First-principles data

1. Ti4Rh3 [R-3, #148], neutral Vac_Ti (next to 8 Ti), 28-atom supercell: DFT-HSE06 density of states within about 0.4 eV of the Fermi energy 0.805 states/eV per atom
2. A15 Nb3Ge [Pm-3n], Rh substituting for Ge, 25% Rh: DFT-r2SCAN lattice constant a 5.144 angstrom, avg. dopant–NN distance (12 neighbors) 2.909 angstrom, ΔV_atom/V_atom -0.188 %
3. Sr2PtNSb [P4/mmm, #123], Sn_Sb, 1-in-6 replacement: DFT-HSE06 density of states within about 0.4 eV of the Fermi energy 0.225 states/eV per atom
4. A15 V3Pd, Si_V, 1-in-24 replacement: DFT-r2SCAN substitution energy E_sub -0.90 eV
5. Ca4O3F2 [C2/m, #12], S_O (6-fold site), 1-in-9 replacement: DFT (LDA) calculated widest DOS gap near the Fermi level E_F 3.442 eV, calculated highest occupied to lowest unoccupied eigenvalue gap 3.442 eV
6. AgZn2GaO4 (100) surface [I-42m, #121], 7.2 Å thin film: DFT-HSE06 average nearest-neighbour interatomic distance 1.899 angstrom, slab thickness d between the centres of the outermost atoms 6.768 angstrom, shortest interatomic contact 1.785 angstrom
7. Pt2PdF9 [P321, #150]: DFT-PBEsol (remark: doubtful: a missing or small moment may come from starting with too little spin, or none) density of states within about 0.4 eV of the Fermi energy 0.454 states/eV per atom
8. MoGaO4 [I41md, #109]: DFT-r2SCAN largest atomic spin magnetic moment 0.886 μ_B
9. RhPt5Pd4 [P4/mmm], (110) surface, 7.8 Å film: vdW-DF-C09 electron work function 5.36 eV
10. Sc2InN (001) surface [Cmcm, #63], 9.0 Å thin film: DFT-PBEsol electron work function 3.44 eV
11. NiPo [P63/mmc], (10-10) surface, 14.4 Å film: v2-sregTM density of states within about 0.2 eV of the Fermi energy 0.671 states/eV per atom
12. Ba2LaRuO6 [P-1, #2], Y_Ba, 1-in-6 replacement: DFT-PBEsol (remark: not the ground state; doubtful: differences from other cells or methods may come from unequal k-meshes, smearings or other settings) largest atomic spin magnetic moment 1.519 μ_B